{"formula": "AgAlTeS", "sg": "I-42d", "case": "random alloy", "xc": "r²SCAN+rVV10", "mean nearest neighbour distances (Ag–Te) [Å]": 2.78, "mean nearest neighbour distances (Ag–S) [Å]": 2.60, "mean nearest neighbour distances (Al–Te) [Å]": 2.60, "mean nearest neighbour distances (Al–S) [Å]": 2.28}